When Sn on Hf's site next to W on Hf's site in monoclinic HfO2 (space group P21/c) (charge 0, spin 1, about C1 symmetry, nucleus: W with 7 O at 2.02 to 2.19 Å, part of the defect and with the most spin) is calculated with HSE (remark: transition-metal guests' couplings missed their lab check; the orbital term is left out, and may be large; the isotropic part lacks core polarization; in a test radical the isotropic part was over 25% off the all-electron value), the anisotropic ¹⁸³W hyperfine coupling constant b (A∥ = a + 2b) is -9.62 MHz.
When W<sub>Ga</sub> in zinc blende AsGa (charge +1, spin 1, about Td symmetry, nucleus: W with 4 As at 2.46 Å, part of the defect and with the most spin) is calculated with DD-PBE0 on HSE06 geometries (remark: transition-metal guests' couplings missed their lab check; the orbital term is left out, and may be large; the isotropic part lacks core polarization), the anisotropic ¹⁸³W hyperfine coupling constant b (A∥ = a + 2b) is 0.00 MHz.